LAK on r2SCAN geometries gives a Zn atom (bonded to 4 O; 3.43 Å from the defect) at an O vacancy (charge 0; the missing O was bonded to 3 In and 1 Ga; nearest metals In at 1.8 Å, In at 2.0 Å, In at 2.2 Å, Ga at 2.4 Å and Ga at 3.3 Å) in amorphous InGaZnO4 (a-InGaZnO4) (remark: such values missed their lab check; a learned potential made the glass) a nuclear quadrupole coupling constant C_Q of ⁶⁷Zn of -21.6 MHz.